We ran the study of a defect in HSE06 (with r2SCAN+rVV10's lattice and size correction) on a substitutional nickel impurity at the zinc site (Ni_Zn) in MgZn2Te3 [Cc] and found that its defect acceptor charge transition level (CTL) relative to EV from the HSE06 hybrid functional is 1.21 eV and its deepest defect energy level above the VBM or below the CBM, whichever is closer (DFT-HSE06) is 1.21 eV.
We ran the study of a defect in HSE06 (with r2SCAN's lattice and size correction) on a substitutional aluminum impurity at the silicon site (Al_Si) in SiO2 [Cm] and found that its defect acceptor charge transition level (CTL) relative to EV from the HSE06 hybrid functional is 1.66 eV and its deepest defect energy level above the VBM or below the CBM, whichever is closer (DFT-HSE06) is 1.66 eV.